Simulation summary

- bare Mo(110), inhibitor layer of 1-hexyne (bound by BuCCH → C6H9* + ½ H2), 1.54 nm² cell: r²SCAN+rVV10 (remark: this method missed its lab check on layers' densities and losses) reaction energy per added molecule (from 0 to 0.7 per nm²) -3.98 eV, reaction energy per added molecule (from 0.7 to 1.3 per nm²) -3.97 eV, reaction energy per added molecule (from 1.3 to 2 per nm²) -3.93 eV, reaction energy per added molecule (from 2 to 2.6 per nm²) -3.80 eV, reaction energy per added molecule (from 2.6 to 3.3 per nm²) -3.55 eV, reaction energy per added molecule (from 3.3 to 3.9 per nm²) -3.46 eV
- an antiparallel bilayer of PtS2 on HfS2 sliding from AbC AcB to AbC BaC stacking, sites lettered from the bottom, anions in capitals, strained to a common lattice: optB86b-vdW (remark: not checked against measurements; sensitive to the choice of valence shells) interlayer binding energy (in AbC AcB stacking) 21.93 meV/Å², sliding barrier (out of AbC AcB stacking) 20.03 meV per unit cell, sliding barrier per area (out of AbC AcB stacking) 1.808 meV/Å², sliding barrier (out of AbC BaC stacking) 10.34 meV per unit cell, peak interlayer shear stress (out of AbC AcB stacking) 395 MPa
- β-Nb3Br8: rev-vdW-DF2 (remark: open d shells are described poorly without a U) highest phonon frequency, without LO-TO splitting 301 cm-1, zero-point energy 0.028 eV/atom, vibrational entropy at 298 K per mole of formula units 398.2 J/(mol K)
- bare Ru(0001), F atom (bonded to C, and to Ru of the surface; F-C 1.41 Å, F-surface Ru 2.41 Å) of intact adsorbed hexafluorobutadiene, coverage 0.99 per nm²: r²SCAN+rVV10 height above the adsorbate-free surface's top heavy atom 2.3 Å
- conversion of adsorbed Ir(CH2CHCH2)2 and adsorbed oxygen into adsorbed Ir(CH2CHCH2) and adsorbed CH2CH(CH2)O on Ir(211): harmonic transition-state theory on rev-vdW-DF2 (remark: this method missed its lab check on barriers; only an estimate, as no saddle converged) log10 of the forward rate constant in s⁻¹ (200 °C, per site at unit coverages) -14.0, log10 of the forward rate constant in s⁻¹ (300 °C, per site at unit coverages) -9.1, log10 of the forward rate constant in s⁻¹ (400 °C, per site at unit coverages) -5.7, log10 of the backward rate constant in s⁻¹ (300 °C, per site at unit coverages) -1.3
- Si(100)-(2×1) slab with one H per dimer atom, after 2.5 HF molecules per nm² are adsorbed, removal of one surface atom as SiF2(g), 1.18 nm² surface cell: rev-vdW-DF2//r²SCAN+rVV10 (remark: not checked against measurements; a rebuilt layer, which a real surface needn't reach; an upper bound) removal energy (at the easiest site found, with any ligands taken from the surface) 1.80 eV
- hydroxylated monoclinic ZrO2(-111), with 4.5 bridging OH per nm², Cl atom (in Cl2HHfO; bonded to Hf) of the adsorbed product of the step O-HfCl3* + H2O → O-HfCl2(OH)* + HCl (earlier: HfCl4 binds at O-H and loses Cl as HCl), coverage 0.75 per nm²: PBEsol ΔSCF on r²SCAN+rVV10 geometries (remark: not checked against measurements; the product may have lower forms) core-level Cl 2p3/2 binding-energy shift (relative to Cl bonded to Hf in gaseous HfCl4) -2.99 eV
- gas-phase electron-impact dissociative ionization e + IrOCl4 → IrOCl3⁺ + Cl + 2e: B2GP-PLYP-D3(BJ)//ωB97X-D3(BJ) (remark: not checked against measurements) thermochemical threshold energy at 0 K 11.37 eV